First-principles data

Crystal & Space group & Functional & Volume [Å³ per atom] \\
\hline
K2La2Zr3SnO12 & I4mm & r²SCAN+D3(BJ)-ATM & 14 \\